DFT results

| Crystal | Case | Functional | Remark | Enthalpy of mixing from the two-dimensional end members BN and AlN of the same structure type [meV per atom] |
|---|---|---|---|---|
| Al₃BN₄ | two-dimensional (2D) nanosheet | rSCAN | doubtful: the cell and its end members may not have kept one structure | 204.4 |
| AlB₃N₄ | two-dimensional (2D) nanosheet | PBE+D3(BJ) | doubtful: it includes the strain energy of another functional's geometry | 266.8 |
| AlBN₂ | two-dimensional (2D) nanosheet | PBE+D3 | doubtful: the cell and its end members may not have kept one structure | 292.4 |